{"formula": "alpha-quartz germanium oxide", "sg": "P3_121, No. 152", "case": "Cr_Ge", "xc": "HSE06", "remark": "this method missed its lab check", "highest stable charge q [e]": 2, "lowest stable charge state q [e]": -1}
{"formula": "beta-silicon nitride", "case": "Va_Si-Ge_Si associate, minimum-energy configuration at every charge state", "xc": "HSE06", "remark": "the supercell may bias an open shell's anisotropy; it may have changed its form; not checked against measurements", "thermodynamic transition level ε(-1/-2) relative to the valence band maximum under -2% biaxial strain in the (001) plane [eV]": 1.595}
{"formula": "gas-phase reaction Ti(tBu)Cl3 → TiHCl3 + Me2C=CH2", "xc": "transition-state theory on PBE0-D3(BJ)", "remark": "not checked against measurements; the saddle lies below the separated products", "log10 of the HPL rate constant k∞ in s⁻¹ at 200 °C": -2.2, "log10 of the HPL rate constant k∞ in s⁻¹ at 300 °C": 0.5, "log10 of the HPL rate constant k∞ in s⁻¹ at 400 °C": 2.4}
{"formula": "gaseous Rh(C5Me5)(CO)2", "case": "name: dicarbonyl(pentamethylcyclopentadienyl)rhodium", "xc": "ωB97M-V//ωB97X-D3(BJ)", "remark": "not checked against measurements", "ionization energy without geometry relaxation [eV]": 6.79, "adiabatic IP [eV]": 6.52, "adiabatic electron affinity (EA_a) [eV]": 0.27, "vertical detachment energy (VDE) of the anion [eV]": 1.05}
{"formula": "amorphous Al2O3 with 7.2 OH per nm²", "case": "reaction C3H9OSi* + H2 → C3H10OSi + H* at a full inhibitor layer of hexamethyldisilazane (bound by SiMe3(NHSiMe3) + H* → SiC3H9* + SiC3H11N; 2.7 per nm²), 1.11 nm² cell, gas at 10 Pa", "xc": "transition-state theory on optB88-vdW//r2SCAN+rVV10", "remark": "r2SCAN+rVV10 missed its lab check on layers' densities and losses; one patch of a glass that a learned potential made; the slab has a lower form", "log10 of the site-normalised net rate (s⁻¹) at 150 °C, parallel reactions not considered": -21.2, "log10 of the site-normalised net rate (s⁻¹) at 250 °C, parallel reactions not considered": -15.6, "log10 of the site-normalised net rate (s⁻¹) at 350 °C, parallel reactions not considered": -12.1, "log10 of the site-normalised net rate (s⁻¹) at 450 °C, parallel reactions not considered": -9.9}
{"formula": "CoO (100) surface, no adsorbates", "case": "ligand transfer O* + Hhfac → O-H* + hfac*, which hands hfac to a top Co atom (originally bonded to 5 O), surface unit cell of 1.42 nm²", "xc": "r2SCAN+rVV10", "remark": "a structure isn't fully relaxed", "length of the newly formed O-Co bond in the product [Å]": 2.20, "length of the newly formed H-O bond in the product [Å]": 0.98}
{"formula": "4H-silicon carbide", "sg": "P6_3mc, No. 186", "case": "Si_i, 4H polytype, charge -2, C1 symmetry, local vibrational mode: the 3rd highest of 4 found about its light atoms, in a phonon gap", "xc": "HSE06 at r2SCAN's lattice", "remark": "its lab check passed, but had no case like this; further local modes may be missing", "harmonic wavenumber [1/cm]": 721}
{"formula": "polar orthorhombic (Pca21) Hf0.5Zr0.5O2 with Ce on 12.5% of the cation sites", "case": "stress-free, one quasi-random Hf14Zr14Ce4O64 cell, lowest unconstrained path found for polarization reversal in 32 formula units", "xc": "HSE06 on r2SCAN+rVV10 geometries", "remark": "the saddle is unconfirmed", "theoretical bandgap (at the transition state) [eV]": 4.00}